{"formula": "AsH3 on beta-Si3N4 (0001) having 6.0 NH2/nm² plus 6.0 NH/nm²", "case": "not dissociated, surface concentration 0.67E14 cm-2", "xc": "r2SCAN+rVV10", "shortest nonbonded distance from adsorbate As to surface N [Å]": 3.30, "largest change in As-H bond length on adsorption [Å]": 0.008}